Computed values

According to r2SCAN+rVV10, alpha-La2S3 (calculated at 300 K) has a lattice thermal conductivity (a) of 2.6 W/(m K), a lattice thermal conductivity (b) of 3.9 W/(m K) and a lattice thermal conductivity (c) of 2.1 W/(m K). In experiments on La2S3 (phase not stated), the thermal conductivity is 2.3 W/(m K) (293 K).